Calculated properties

A (1 0 0) slab of ordered MnSi0.5Ge0.5 (P2_1, No. 4) (film 4.6 angstroms in thickness) was studied in DFT-PBE, where its surface energy equals 1.43 J/m^2.

Within DFT-PBE, a (0 1 0) slab of HfNbO8Ta2 (Imm2, No. 44) (film 7.0 angstroms in thickness) is found to have a mean nearest-neighbour (NN) spacing of 1.976 Å, a vertical distance between the film's topmost and bottommost nuclei of 6.354 Å and a shortest interatomic distance of 1.857 Å.

A (11-20) slab of nickeline (AsNi) (film 5.5 angstroms in thickness) was studied in DFT-r2SCAN, where its surface energy equals 1.15 J/m^2.

Within DFT-PBEsol, CuAl2SiN4 (P-6m2) is found to have a lowest optical-branch frequency at the BZ center (negative for an imaginary mode) of 121.2 cm^-1.

Within DFT-PBEsol, a (11-20) slab of AuCuSn2 (P-3m1, No. 164) (film 4.3 angstroms in thickness) is found to have a work function of 4.48 eV.

Within DFT-PBEsol, Ca4GeSn3Sr4 (Pm, No. 6) is found to have a formation energy referenced to the Pnma phases of SrCaSn and SrCaGe of 4.811 meV atom⁻¹.

A (0 1 0) slab of GeNiPdSi (P2_1/m, No. 11) (film 5.2 angstroms in thickness) was studied in AM05, where its work function equals 4.44 eV.

Within DFT-PBE, a (0 1 0) slab of AlAs3GaIn (Imm2, No. 44) (film 6.2 angstroms in thickness) is found to have a VBM depth below vacuum of 4.86 eV.

Within PET-MAD-S 1.6 (machine-learned potential), Ga2BSbP2 (P1) is found to have a longitudinal wave velocity of the polycrystalline aggregate of 5.881 km/s, a polycrystalline shear wave velocity of 3.572 km/s and a Debye temperature from elastic wave velocities of 440.0 K.

A neutral N vacancy defect (VN) (next to 4 Ge) in ordered Ge2.5Si0.5N4 (R-3m, No. 166) (vs. pure elements, 28 atoms/cell) was studied in DFT-PBEsol, where its formation energy equals 2.81 eV.

Within DFT-PBE, a neutral W vacancy defect (VW) (site 3 of 3) in MoSSe7W3 (P3m1, No. 156) (vs. pure elements, 36 atoms/cell) (remark: doubtful: it includes the strain energy of another functional's geometry) is found to have a formation energy of 4.94 eV.

A sheet of CdCl2 (R-3m) (2 layers) was studied in DFT-PBE, where its VBM depth below vacuum equals 7.98 eV.

Within DFT-r2SCAN, a free-standing 2D crystal of MoNbSe4 (Pmmn, No. 59) (4L) is found to have a near-Fermi-level density of states (DOS, window half-width ≈ 0.2 eV) of 0.540 states/eV per atom.

Within DFT-r2SCAN, the (100) surface of tetragonal LaOCl (P4/nmm) (8.3 Å film) is found to have a VBM depth below vacuum of 6.00 eV.

Ge4Te3S (Pm-3m) was studied in DFT-PBEsol, where its formation energy per atom equals -0.08 eV per atom.

AlGa3As3P (R3m) was studied in DFT-PBE, where its calculated VBM–CBM gap equals 0.81 eV.

Hf2O8SiSn (Pm, No. 6) was studied in DFT-PBEsol, where its mean nearest-neighbour (NN) distance of hafnium for a coordination number of 6 equals 2.061 Å.

Within SevenNet-0 (machine-learned potential), a (1 1 0) slab of zinc-blende Si0.5Ge0.5 (film thickness: 15.7 Å, termination: H) is found to have a γ (relative to bulk and molecular H2) of 0.138 J/m^2.

A free-standing 2D crystal of MnPSe3 (C2/m, No. 12) (2L) was studied in r²SCAN+rVV10 (remark: not the ground state), where its VBM depth below vacuum equals 5.32 eV.

Within DFT-PBE, orthorhombic PdSi is found to have a near-Fermi-level density of states (DOS, window half-width ≈ 0.2 eV) of 0.273 states/eV per atom.

Within PBE+D3(BJ), ClY (R-3m, No. 166) is found to have a formation energy per atom of -1.56 eV per atom.

Within PBE+D3(BJ), a free-standing 2D crystal of Se4SnV (C2/m, No. 12) (1-layer) is found to have a work function of 5.42 eV.

Within DFT-PBEsol, the (001) surface of HfSe2 (P21/c) (16.2 Å film) is found to have a VBM depth below vacuum of 5.35 eV.

A neutral Y vacancy in YScN2 (P4/mmm) (32-atom cell) was studied in DFT-r2SCAN, where its average outward displacement of the defect's nearest neighbors equals 0.100 Å and its maximum host-atom displacement Δr_max equals 0.113 Å.